Computed values

Compound  Symmetry  System  Functional  V/N [Å3/atom]
BeHgGe2P4  I-4  -  PET-OMAD-S (machine-learned potential)  19.5
Ta2W3  R-3m  -3% [0001] uniaxial strain  EAM (force field)  16.4
Ru4NiAl5  C2/m  -  DFT (r2SCAN)  13.0
CoNiCu  P3m1  -  DFT (PBEsol)  10.7
SrMoS3  Pm-3m  under 6 GPa pressure  DFT (PBEsol)  19.8
PbSn2Mg2Te5  I4mm  +2% [110] uniaxial strain  DFT (r2SCAN)  31.3
LaIrGa5  P4/mmm  -  DFT (PBEsol)  19.0
Ru2AgCu5  P3m1  -  DFT (LDA)  12.4